First-principles data

formula, case, method, remark, result
hydroxylated m-ZrO2(-111) at a bridging OH coverage of 4.5 nm⁻², "surface Zr atom (bonded to 6 O, and to O of the adsorbate; 1.7 Å below the adsorbate-free surface's top heavy atom) beside intact adsorbed acetone, surface coverage 0.75 nm⁻²", HSE06 ΔSCF on r²SCAN+rVV10 geometries, "its lab check passed, but had no case like this; a bond of the surface opens; less sure for a transition metal in a compound", core-level Zr 3d5/2 binding-energy shift (relative to the substrate's own line) -0.12 eV
OH-terminated amorphous SiO2 (4.1 OH nm⁻²), "Zr atom (in C6H16N2Zr; bonded to 2 N, and to 2 O of the surface) of the adsorbed product of the step O-H* + O-Zr(NEtMe)3* → (O)2Zr(NEtMe)2* + HNEtMe (earlier: Zr(NEtMe)4 binds at O-H and loses NEtMe as HNEtMe), surface coverage 0.69 nm⁻²", r²SCAN ΔSCF on r²SCAN+rVV10 geometries, "not checked against measurements; one small patch, and a learned potential made the glass; the surface is metastable, as it has a lower form; the product may have lower forms; less sure for a transition metal in a compound", core-level Zr 3d5/2 binding-energy shift (relative to Zr bonded to 4 N in gaseous Zr(NEtMe)4) 1.52 eV; initial-state part of the Zr 3d5/2 shift (relative to Zr bonded to 4 N in gaseous Zr(NEtMe)4) 1.79 eV; final-state (screening) part of the Zr 3d5/2 shift (relative to Zr bonded to 4 N in gaseous Zr(NEtMe)4) -0.27 eV